Computed values

Calculations on C2H6 on fluorinated α-Al2O3(0001) with 15.3 bridging F/nm² (intact molecule, surface coverage 0.73 nm^-2) with r2SCAN+rVV10 yield a shortest nonbonded distance from adsorbate H to surface F of 2.59 Å, a largest change in C-H bond length on adsorption of 0.001 Å and a largest change in C-C bond length on adsorption of 0.001 Å.